DFT results

- orthorhombic AuIr₂La₂ (space group Immm, No. 71): r2SCAN energy of formation -0.76 eV/atom
- orthorhombic As₂Cs₈Se (space group Immm, No. 71): r2SCAN+rVV10 energy of formation -0.69 eV/atom
- hexagonal GaNi₃Ta₂ (space group P6₃/mmc, No. 194): r2SCAN energy of formation -0.33 eV/atom
- cubic La₆NSn₂ (space group Fm-3m, No. 225): r2SCAN energy of formation -0.80 eV/atom
- C15 Bi₂Cs: r2SCAN+rVV10 energy of formation -0.40 eV/atom
- monoclinic BBaBiSe₄ (space group P2₁/m, No. 11): r2SCAN+rVV10 energy of formation -0.91 eV/atom
- cubic Au₃Bi₄O₁₂ (space group Im-3, No. 204): r2SCAN energy of formation -0.76 eV/atom
- trigonal F₆KLiNp (space group P-31c, No. 163): r2SCAN energy of formation -3.58 eV/atom